Formula  Space group  System  Theory  Remark  Result
RhSbTe  P213  temperature: 300  Boltzmann equation in PET-MAD, on a structure that the potential relaxed and DFT didn't  -  average κ_L at 300 K (MLIP, BTE) 17.70 W/(m·K); lattice thermal conductivity along the most conductive direction at 300 K from the Boltzmann transport equation with a machine-learned potential 17.70 W/(m·K); lowest directional lattice thermal conductivity at 300 K from the Boltzmann transport equation with a machine-learning interatomic potential 17.70 W/(m·K); κ_L,max/κ_L,min at 300 K (MLIP, BTE) 1.00; average lattice thermal conductivity without isotope scattering at 300 K from the Boltzmann transport equation with a machine-learned interatomic potential 18.58 W/(m·K); mean relative phonon linewidth at 300 K (BTE, machine-learning potential) 0.24 %
cubic NiRuBe2  Fm-3m, No. 225  spin-orbit: if heavy  anisotropic Eliashberg theory in r²SCAN  -  anisotropic Eliashberg T_c (r2SCAN, with any spin-orbit correction) 1.6 K
Ba5O4  I4/mmm  -  optB86b-vdW  -  D_calc 5.85 g/cm3; energy relative to competing phases 51 meV per atom; Fermi-level density of states 0.40 per eV per atom
Pd5Cu2Ga  Pbam  -  r2SCAN meta-GGA  -  D_calc 10.84 g/cm3; energy relative to competing phases 5 meV per atom; crystal binding energy relative to isolated atoms 4.21 eV per atom; Fermi-level density of states 0.25 per eV per atom
Mg2Cd4Ge2Te3Se5  P3m1  -  r2SCAN meta-GGA  -  bulk elastic modulus 45 GPa
hexagonal Mg2Hg  P6222, No. 180  -  r²SCAN, from the optical spectrum  -  free-carrier plasma frequency ω_p 5.64 eV
orthorhombic HfSnGeO6  Pna21, No. 33  -  r2SCAN meta-GGA  -  bulk elastic modulus 193 GPa
monoclinic Sc9Mo11Ge4Si12  Pm, No. 6  -  r2SCAN meta-GGA  -  magnetization M 0.00 μ_B/atom
tetragonal Sr2MgH4F2  I4/mmm, No. 139  -  DD-RSH-CAM with spin-orbit coupling  -  computed DD-RSH-CAM direct–fundamental gap difference E_g,dir − E_g 1.74 eV
rhombohedral Zr2Nb3C4O  R-3m, No. 166  -  r2SCAN meta-GGA  -  heat of formation -1.16 eV per atom
wurtzite AlSb  -  temperature: 300, bands: hse06, carriers: holes, doping: 19  r²SCAN's bands fitted to HSE06's (with spin-orbit coupling)  -  E_g of the adopted band structure in HSE06 with spin-orbit interaction 1.39 eV
rhombohedral Sc3Ti5N8  R-3m, No. 166  -  r2SCAN meta-GGA  -  relative spread of the superconducting gap Δ_k across the Fermi surface in r2SCAN 61 %; intrinsic coherence length ξ_0 from r²SCAN 134 nm; defect-free London length λ_L with the r2SCAN functional 47 nm; r2SCAN-calculated λ × mean-squared phonon energy 1037 meV²; logarithmically averaged phonon energy ħω_log 34.1 meV
hexagonal Co3Ge2As  P-62m, No. 189  -  r2SCAN meta-GGA  the magnetic order is undecided  magnetization M 0.00 μ_B/atom
triclinic NbSb3O7  P-1, No. 2  -  r²SCANh  -  magnetization M 0.00 μ_B/atom
Ni9O14  R3  -  r²SCAN+U  -  shear modulus 90 GPa; Young's modulus 234 GPa
hexagonal Ti3AsSe2  P-6m2, No. 187  -  r²SCAN+rVV10  -  computed band-gap energy 0.00 eV
rhombohedral Sn4O3S  R3, No. 146  -  r²SCAN+rVV10  -  computed direct gap E_g^dir 1.98 eV
CuGaS2  Pna21  -  r2SCAN meta-GGA  -  shear modulus 39 GPa; Young's modulus 102 GPa
orthorhombic Ba3SnS  Pnma, No. 62  temperature: 600, bands: hse06, carriers: holes, doping: 19  AMSET without the carriers' screening of phonons (r²SCAN's bands fitted to HSE06's, with spin-orbit coupling)  -  hole mobility at 600 K (AMSET) 1 cm2/V·s; AMSET hole mobility along the second-best axis at 600 K 1 cm2/V·s; relative contribution of polar optical phonons to hole scattering in the pure crystal at 600 K 91 %; 1/τ_POP (holes, pure crystal, 600 K) 383.1 per ps; μ_p from AMSET at 600 K and 10¹⁹ holes/cm³ 1 cm2/V·s; σ (p = 10¹⁹ cm⁻³, 600 K, AMSET) 2 S/cm
orthorhombic ZrSn2O6  Pnnm, No. 58  -  HSE06 hybrid DFT  -  computed band-gap energy 3.61 eV
monoclinic Te3Se  C2/m, No. 12  -  r²SCAN+rVV10  -  D_calc 6.48 g/cm3; energy relative to competing phases 98 meV per atom; crystal binding energy relative to isolated atoms 2.47 eV per atom; Fermi-level density of states 0.51 per eV per atom
monoclinic PbSn2GeTe4  Cm, No. 8  -  r²SCAN+rVV10  -  shear modulus 22 GPa; Young's modulus 54 GPa
orthorhombic ordered In0.4Al0.6As  Cmc21, No. 36  -  r²SCANh  -  magnetization M 0.00 μ_B/atom
triclinic LiAlGe6  P-1, No. 2  -  r²SCAN+rVV10  -  heat of formation -0.07 eV per atom
cubic Co4Be17Al3  P-43m, No. 215  -  r2SCAN meta-GGA  -  D_calc 3.80 g/cm3; energy relative to competing phases 5 meV per atom; crystal binding energy relative to isolated atoms 4.21 eV per atom; Fermi-level density of states 0.18 per eV per atom
orthorhombic NaCuSb2  Pna21, No. 33  -  HSE06 hybrid DFT  -  volume 25.1 Å^3/atom
BeIn2S4  Fd-3m  wavelength: 355, thickness: 2000, diameter: 50, bias: 3, gap: HSE06, bands: semilocal  a photodiode's simulation (drift-diffusion, with HSE06's gap and AMSET on r²SCAN's bands)  -  photodiode 3 dB bandwidth 3.97 GHz; QE (λ = 355 nm) 100 %; efficiency-bandwidth product 3.95 GHz; saturation current density J_sat 394.5 A/cm²
cubic TiNb2Mo  F-43m, No. 216  -  r2SCAN meta-GGA  -  heat of formation 0.00 eV per atom
tetragonal NbCu  P4/nmm, No. 129  -  r2SCAN meta-GGA  -  magnetization M 0.00 μ_B/atom
monoclinic BaMg3GeN4  Cm, No. 8  -  r2SCAN meta-GGA  -  magnetization M 0.00 μ_B/atom
orthorhombic MgGa2GeN4  Pmn21, No. 31  temperature: 300, mass of: Mg, mass: 70.0  Boltzmann equation in r²SCAN+rVV10, with Mg's mass set to 70  -  directionally averaged κ_L at 300 K from the r2SCAN phonon BTE with one element's mass altered 85.23 W/(m·K); largest eigenvalue of κ_lat (r2SCAN, phonon BTE, T = 300 K, one element's mass altered) 87.20 W/(m·K); lattice thermal conductivity along the least conductive direction at 300 K (BTE, r2SCAN, one element's atomic mass modified) 84.15 W/(m·K); κ_lat anisotropy ratio (max/min) at 300 K from the r2SCAN phonon BTE with mass substitution on a single element 1.04; mean phonon thermal conductivity of the isotopically pure crystal at 300 K from the Boltzmann transport equation in r2SCAN, with the mass of one element altered 96.96 W/(m·K); mean fractional linewidth ⟨Γ/ω⟩ at T = 300 K from the phonon BTE (r2SCAN, one element assigned a different mass) 0.37 %
CsBaP  Pbcn  -  r²SCAN+rVV10  -  shear modulus 11 GPa; Young's modulus 28 GPa